Computed values

PBE+D3(BJ) gives Se8S (P1) (remark: doubtful: the cell and its end members may not have kept one structure) an energy of mixing from Se and S in the P3121 structure of 10.73 meV/atom.

B3LYP gives SeS (P2) (remark: doubtful: it includes the strain energy of another functional's geometry) an energy of mixing from Se and S in the P3121 structure of 31.08 meV/atom.

PET-MAD-S 1.6+D3(BJ) (machine-learned potential) gives SeS3 (P3121) an energy of mixing from Se and S in the P3121 structure of 25.05 meV/atom.

PBEsol+D3 predicts that Se2S7 (P1) (remark: doubtful: it includes the strain energy of another functional's geometry) has an energy of mixing from Se and S in the P3121 structure of 29.60 meV/atom.